Simulation summary

Crystal & Case & Functional & Remark & ⁴⁷Ti quadrupolar coupling constant [MHz] \\
\hline
rutile titanium dioxide & Ti-site Cu ($\mathrm{Cu_{Ti}}$), charge -2, spin 1/2, about C2h symmetry, nucleus: Ti with 6 O at 1.85 to 2.12 Å, 3.44 Å from the atom with the most spin, mean of 2 alike & r²SCAN on HSE06 geometries & not checked against measurements & -12.9 \\